## cubic Pa₄Li₃KS₁₂ (Im3̄, No. 204)
DFT-r2SCAN results
atomic volume: 24.4 Å3/atom